## trigonal Co2NiSi6 (cobalt nickel silicide) (space group P-3m1, No. 164)
PBE results
average DOS within approximately ±0.2 eV of the Fermi level: 0.228 states/eV per atom

## ordered Zn0.5Cd0.5O, (110)-oriented film, slab thickness ca. 9 Å, Miller indices {100} in the underlying cubic lattice, Mn substitution at the outermost Cd positions
PBE results
magnetic moment per atom: 0.61 μB/atom

## B2 RuTi (110) surface, 4.3 Å thin film
r2SCAN results
remark: doubtful
work function: 4.43 eV

## willemite-II Si3N4, aluminum substitutional on silicon (Al_Si), doped with 8.33% aluminum
rSCAN results
total magnetic moment per cell: 1 μB
largest on-site spin moment: 0.071 μB